Calculated properties

Formula & Symmetry & System & Functional & Remark & Result \\
\hline
Al2Ga2SnSb2Te & C2 & - & r2SCAN+rVV10 & doubtful: it includes the strain energy of another functional's geometry & Ga4SnSb2Te–Al4SnSb2Te mixing energy (I-42m endmembers as reference) 1.172 meV per atom \\
NiAs-type BaO & P63/mmc & - & PBEsol+D3(BJ)+SOC & - & lowest zone-center optical phonon frequency (negative if imaginary) 86.65 cm-1 \\
BGa2As2Sb & P3m1 & - & PBEsol0 & - & theoretical direct band gap 2.035 eV \\
LiAgO2 & C2/c & - & GW (G₀W₀@r2SCAN) & - & theoretical bandgap energy 2.62 eV \\
KZrPO5 & C2/c & - & HSE06+BSE & - & lowest direct exciton binding energy 1.484 eV; lowest optically allowed excitonic transition energy 4.543 eV; refractive index at 589 nm including excitonic effects 1.848 \\
yttrium silver selenide (YAgSe2) & P2/m & - & rMS-RPBEl & - & orientationally averaged effective hole mass (harmonic average) 0.718 m_e \\
Hf2ZrS4Te2 & P3m1 & - & HSE03 & - & theoretical bandgap energy 0.00 eV \\
La2CoSn & R3m & -0.8% biaxial strain in the (11-20) plane & r2SCAN & - & strain perpendicular to the (11-20) plane 0.685 % \\
ordered Hf1.5Zr0.5S & P-3m1 & - & PBEsol & - & average volume per atom 19.0 Å3/atom \\
WMoPt2 & Pmmm & - & PBEsol & - & enthalpy of formation -0.26 eV per atom \\
Hf3VCN3 & Pmmm & - & LDA & - & spin polarization near the Fermi level 26.54 % \\
sodium silver thallium chloride (Na2AgTlCl6) & R3 & - & GAM & doubtful & orientationally averaged effective hole mass (harmonic average) 2.730 m_e \\